At the ωB97M-V//ωB97X-D3(BJ) level, the gas-phase reaction HfCp2Cl2 + SiH3OH → Hf(OSiH3)Cp2Cl + HCl (second reactant: a molecular model of a lone silanol, in its smallest model; surface modeled: silica) (remark: not checked against measurements) shows a ΔHr(T = 298 K) of 11.2 kJ mol⁻¹, a ΔrG(100 °C, 1 bar) of 18.8 kJ mol⁻¹, a ΔrG(200 °C, 1 bar) of 21.6 kJ mol⁻¹, a ΔrG(300 °C, 1 bar) of 24.5 kJ mol⁻¹ and a ΔrG(400 °C, 1 bar) of 27.4 kJ mol⁻¹.
According to CCSD(T)//ωB97X-D3(BJ), the protonolysis reaction MoF6 + (CH3)2NNH2 → Mo(CH3N(CH3)NH)F5 + HF in the gas phase (remark: the same calculation in ωB97M-V missed its lab check on transition metals' reaction enthalpies) has a ΔHr(T = 298 K) of -83.9 kJ mol⁻¹.
At the ωB97M-V//ωB97X-D3(BJ) level, the oxidative addition reaction PtCl2(CO)2 + HI → PtHCl2I(CO)2 in the gas phase (remark: this method missed its lab check on transition metals' reaction enthalpies) shows a ΔHr(T = 298 K) of 70.7 kJ mol⁻¹, a ΔrG(100 °C, 1 bar) of 122.5 kJ mol⁻¹, a ΔrG(200 °C, 1 bar) of 137.1 kJ mol⁻¹, a ΔrG(300 °C, 1 bar) of 151.7 kJ mol⁻¹ and a ΔrG(400 °C, 1 bar) of 166.2 kJ mol⁻¹.
At the ωB97M-V//PBE0-D3(BJ) level, the gas-phase reaction InCl2(NEtMe) → InCl2(NHMe) + C2H4 (remark: not checked against measurements) shows a 298 K reaction enthalpy of 81.8 kJ mol⁻¹, a ΔG (298 K, 1 bar) of 31 kJ mol⁻¹, a ΔG (500 K, 1 bar) of -4 kJ mol⁻¹ and a ΔG (700 K, 1 bar) of -39 kJ mol⁻¹.
At the r²SCAN-D4//ωB97X-D3(BJ) level, the gas-phase reaction NH3 + Si(OH)(OSiH3)3 → H2O + Si(NH2)(OSiH3)3 (second reactant: a molecular model of a lone silanol; surface modeled: silica) (remark: not checked against measurements) shows a ΔHr(T = 298 K) of 45.5 kJ mol⁻¹.
At the ωB97M-V//PBE0-D3(BJ) level, the gas-phase reaction Si(NEt2)4 + H2O → Si(NEt2)3(OH) + HNEt2 (remark: not checked against measurements) shows a 298 K reaction enthalpy of -39.6 kJ mol⁻¹, a ΔG (298 K, 1 bar) of -64 kJ mol⁻¹, a ΔG (500 K, 1 bar) of -79 kJ mol⁻¹ and a ΔG (700 K, 1 bar) of -93 kJ mol⁻¹.
According to ωB97M-V//PBE0-D3(BJ), the gas-phase reaction ZrCl3(NiPr2) → ZrHCl3 + iPrN=CMe2 (remark: not checked against measurements) has a 298 K reaction enthalpy of 216.1 kJ mol⁻¹, a ΔG (298 K, 1 bar) of 157 kJ mol⁻¹, a ΔG (500 K, 1 bar) of 115 kJ mol⁻¹ and a ΔG (700 K, 1 bar) of 74 kJ mol⁻¹.
According to ωB97M(2)//PBE0-D3(BJ), the gas-phase reaction InH2(NiPr2) → InH3 + iPrN=CMe2 (remark: not checked against measurements) has a 298 K reaction enthalpy of 90.1 kJ mol⁻¹.
At the r²SCAN-D4//PBE0-D3(BJ) level, the gas-phase reaction Si5H12 + HF → Si(SiH3)3F + SiH4 (remark: not checked against measurements) shows a 298 K reaction enthalpy of -83.1 kJ mol⁻¹.
According to r²SCAN-D4//ωB97X-D3(BJ), the gas-phase protolysis TiF4 + N2H4 → Ti(NH2NH)F3 + HF (remark: the same calculation in ωB97M-V missed its lab check on transition metals' reaction enthalpies) has a ΔHr(T = 298 K) of 49.8 kJ mol⁻¹.
According to PW6B95-D3(BJ)//ωB97X-D3(BJ), the gas-phase reaction HfCpCl3 + Si(CH3)(OSiH3)3 → Hf(CH3)Cl3 + Si(OSiH3)3(cyclo[CHCHCHCHCH]) (second reactant: a molecular model of a methyl; surface modeled: a low-k organosilicate) (remark: not checked against measurements) has a ΔHr(T = 298 K) of 189.4 kJ mol⁻¹.
At the ωB97M-V//PBE0-D3(BJ) level, the gas-phase reaction WBr4 → WBr3 + Br (remark: not checked against measurements) shows a ΔHr(T = 298 K) of 295.6 kJ mol⁻¹.